According to PET-OMat-S (machine-learned potential), Ag₃In₄Sb (space group Pm) (remark: without LO-TO splitting) has a highest zone-center phonon of 141 cm-1.